DFT results

With harmonic transition-state theory on optB88-vdW//rev-vdW-DF2, we obtain for the H-transfer step from adsorbed BHF2 to the Ir(111) surface, BHF2* → BF2* + H* (remark: the same calculation in rev-vdW-DF2 missed its lab check on barriers; no saddle was found on the path; a reactant or product has no intact minimum) a common logarithm of the rate constant of the back reaction in s⁻¹ per site, at 300 °C and unit coverages of 4.5.
With r²SCAN, we obtain for hexagonal GaN (P6_3mc) (wurtzite-type, pure shear stress on (0001) along [1-100] added to a fixed isotropic tension of 2 GPa, cell otherwise relaxed, stress and strain taken from the prestressed state) a strain enthalpy at 21% shear strain of 143.1 meV/atom, a strain enthalpy at 24.5% shear strain of 190.1 meV/atom, a strain enthalpy at 28% shear strain of 240.9 meV/atom, a strain enthalpy at 31.5% shear strain of 294.4 meV/atom, a strain enthalpy at 33.4% shear strain of 324.3 meV/atom and a strain enthalpy at 35% shear strain of 348.5 meV/atom.